Computed values

* RbMoF4 (P21/c): r²SCAN net spin moment 0.0 Bohr magnetons per atom
* GeLa2Te7 (Cmm2): vdW-DF-cx net spin moment 0.0 Bohr magnetons per atom
* C2Si (P4_2/mmc): r²SCAN net spin moment 0.0 Bohr magnetons per atom
* La2O5Pb (Pnma): r²SCAN net spin moment 0.0 Bohr magnetons per atom
* MnNi2Al3 (Cmmm): r²SCAN (remark: the magnetic order is undecided) net spin moment 0.6 Bohr magnetons per atom
* BHgSe (R-3m): r2SCAN+rVV10 net spin moment 0.0 Bohr magnetons per atom
* Ca2TeBrCl (R3m): HSE06+D3 net spin moment 0.0 Bohr magnetons per atom
* CrNiO4 (Cmcm): r2SCAN+U net spin moment 0.0 Bohr magnetons per atom